First-principles data

C$_{10}$H$_{8}$I$_{2}$N$_{2}$Pt (C2/c), at 6 GPa by r2SCAN => m$_{h}$* (harmonic average over directions) 1.865 m_e
Tl$_{2}$PdF$_{3}$Br (Amm2), +4.5% shear strain between [001] and [100] by r2SCAN (remark: doubtful) => m$_{h}$* (harmonic average over directions) 2.385 m_e
calcium pyroarsenate (Ca$_{2}$As$_{2}$O$_{7}$) (P-1) by r2SCAN (remark: doubtful) => m$_{h}$* (harmonic average over directions) 3.184 m_e
C$_{24}$H$_{28}$N$_{2}$O$_{4}$ (C2/c), at 1 GPa by optB88-vdW => m$_{h}$* (harmonic average over directions) 3.463 m_e
indium vanadate (InVO$_{4}$) (I4$_{1}$/a), +4.5% shear strain between [100] and [001] by HSE06 (remark: doubtful) => m$_{h}$* (harmonic average over directions) 1.757 m_e
Li$_{2}$CdTe$_{2}$ (P2$_{1}$/m), at 1.5 GPa by r2SCAN (remark: doubtful) => m$_{h}$* (harmonic average over directions) 0.424 m_e
Au$_{2}$MgGeS$_{4}$ (Pmn2$_{1}$) by r2SCAN (remark: doubtful) => m$_{h}$* (harmonic average over directions) 0.763 m_e
RbKC$_{2}$O$_{2}$ (Cmcm), -3% uniaxial strain along [010] by LDA (remark: doubtful) => m$_{h}$* (harmonic average over directions) 2.392 m_e